First-principles data

lovozerite-type ZrNa₈Si₆O₁₈; DFT (r2SCAN); average QTAIM atomic volume of Na 8.4 Å^3; average QTAIM atomic volume of Zr 9.9 Å^3; average QTAIM atomic volume of Si 2.8 Å^3; average QTAIM atomic volume of O 17.2 Å^3
Pu₄Sb₂AsN₂ (C2/m); DFT (r2SCAN); average QTAIM atomic volume of Pu 20.7 Å^3; average QTAIM atomic volume of Sb 36.0 Å^3; average QTAIM atomic volume of As 26.8 Å^3; average QTAIM atomic volume of N 13.4 Å^3